Simulation summary

free-standing (010) slab of polar orthorhombic (Pca21) HfO2 with 6 cation layers, c as polar axis, peroxo groups on both surfaces from 2 additional O per 26 Å² on each | HSE06 on r²SCAN+rVV10 geometries (remark: this method missed its lab check; the k-mesh can miss a band edge) | ionization energy from the bulk VBM at the surface with the higher vacuum level 10.47 eV | bulk-referenced ionization potential on the side with the lower vacuum level 9.03 eV
free-standing (100) slab of monoclinic (P21/c) ZrO2 with 6 cation layers, without adsorbed species | r²SCAN+rVV10 (remark: the same calculation in HSE06 missed its lab check; the k-mesh can miss a band edge) | ionisation potential from the bulk valence band maximum averaged over the two faces 7.78 eV
free-standing (001) slab of monoclinic (P21/c) Hf0.5Zr0.5O2 with 4 cation layers, Hf and Zr on alternate atomic planes, top and bottom surfaces each with 2 × (2 F in place of one O) per 27 Å² cell | HSE06 on r²SCAN+rVV10 geometries (remark: this method missed its lab check; the k-mesh can miss a band edge) | ionization energy from the bulk VBM at the surface with the higher vacuum level 10.32 eV | bulk-referenced ionization potential on the side with the lower vacuum level 10.29 eV